DFT results

r2SCAN meta-GGA gives ZrCe2Sr3N6 in C2/m a n(Ce 5d) per atom summed over filled states of 1.7, a VBM-referenced center of mass of the occupied Ce 5d partial DOS of -1.92 eV, a n(Ce 4f) per atom summed over filled states of 0.9, a VBM-referenced center of mass of the occupied Ce 4f partial DOS of -0.74 eV, a n(Zr 4d) per atom summed over filled states of 2.2 and a VBM-referenced center of mass of the occupied Zr 4d partial DOS of -1.94 eV.

r2SCAN+rVV10 predicts that Sr3SnSe4 in P4/mmm has a C11 of 88.3 GPa, a C12 of 43.4 GPa, a C13 of 14.7 GPa, a C33 of 115 GPa, a C44 of 18.4 GPa and a C66 of 51.9 GPa.

r2SCAN meta-GGA predicts that GaCsH4 in Pnma has an absolute value of the nuclear quadrupole coupling constant of gallium of 6.38 MHz and a Ga NQR frequency ν_NQR (highest line) of 3.23 MHz.

r2SCAN meta-GGA predicts that Au4MgSr2Ge3 in P-4m2 has a strontium 4d density of states at the Fermi energy per eV per strontium atom of 0.56, a gold 5d density of states at the Fermi energy per eV per gold atom of 0.12, a germanium 4s density of states at the Fermi energy per eV per germanium atom of 0.043 and a germanium 4p density of states at the Fermi energy per eV per germanium atom of 0.52.

r2SCAN meta-GGA predicts that RhRu in P-6m2 has a reflectivity (450 nm) of 72 %, a reflectivity (550 nm) of 73 %, a reflectivity (633 nm) of 75 % and a reflectivity (650 nm) of 74 %.

r2SCAN meta-GGA gives InZnZrSc in Pmmm a n(In 5s) per atom summed over filled states of 1.2, a centre of gravity of the occupied In 5s states with respect to the Fermi energy of -6.15 eV, a n(In 5p) per atom summed over filled states of 2.8 and a centre of gravity of the occupied In 5p states with respect to the Fermi energy of -2.45 eV.

r2SCAN meta-GGA predicts that Sc4AsSeS2 in P2/m has a lightness (L*) of 54, a CIELAB a* of 7, a CIELAB b* of -2 and a metric chroma C*_ab of 7.

r2SCAN+rVV10 gives SnAgTe2 in R-3m a volume-normalised absorption cross-section of a small spherical particle in water over 400–700 nm of 7.8 μm²/μm³ and a volume-normalised absorption cross-section of a small spherical particle in water over 700–1350 nm of 4.7 μm²/μm³.

r2SCAN meta-GGA gives InAgLi2Cl6 in R3 an ab-plane effective electron mass of 0.57 m_0 and a m_e* along c of 0.56 m_0.

r2SCAN meta-GGA gives MgCeSi2 in I41/amd a maximum spin moment within an atomic sphere of 0.95 μB and a min E(other magnetic orders) − min E(altermagnetic orders) of -1.8 meV per magnetic atom.

r2SCAN meta-GGA gives Pt2Ni9Co in P4/mmm a cobalt electric field gradient (V_zz) of 4.54 ×10²¹ V/m², an EFG asymmetry parameter η at the Co site of 0.00, an absolute value of the nuclear quadrupole coupling constant of cobalt of 46.1 MHz and a Co NQR frequency ν_NQR (highest line) of 9.89 MHz.

r2SCAN meta-GGA predicts that tetragonal Nb3Si has a mean atoms-in-molecules (AIM) charge on Nb of 0.51 e and a mean atoms-in-molecules (AIM) charge on Si of -1.52 e.

r2SCAN meta-GGA predicts that Ga3Pd2Mg3 in Cmcm has a real dielectric function ε_1(633 nm) of -16 and an imaginary part of the dielectric constant at a wavelength of 633 nm of 12.

r2SCAN meta-GGA predicts that CaZrCu4Al2 in P-6m2 has a calcium electric field gradient (V_zz) of -0.65 ×10²¹ V/m², an EFG asymmetry parameter η at the Ca site of 0.00, an absolute value of the nuclear quadrupole coupling constant of calcium of 0.642 MHz, a Ca NQR frequency ν_NQR (highest line) of 0.138 MHz, a zirconium electric field gradient (V_zz) of -3.97 ×10²¹ V/m² and an EFG asymmetry parameter η at the Zr site of 0.00.

r2SCAN meta-GGA predicts that antimony-121 Mössbauer spectra of YGeSb in Cmcm has a chemical isomer shift of antimony with respect to InSb of -0.98 mm/s, an electric quadrupole interaction parameter eQV_zz for antimony of 14.01 mm/s, an antimony electric field gradient (V_zz) of -31.9 ×10²¹ V/m² and an EFG asymmetry parameter η at the Sb site of 0.18.

r2SCAN meta-GGA predicts that Ti3GeO in Cmcm has an imaginary part of the interband dielectric function at 0.5 eV of 65, an imaginary part of the interband dielectric function at 0.75 eV of 46, an imaginary part of the interband dielectric function at 1 eV of 36, an imaginary part of the interband dielectric function at 1.25 eV of 31, an imaginary part of the interband dielectric function at 1.5 eV of 26 and an imaginary part of the interband dielectric function at 2 eV of 20.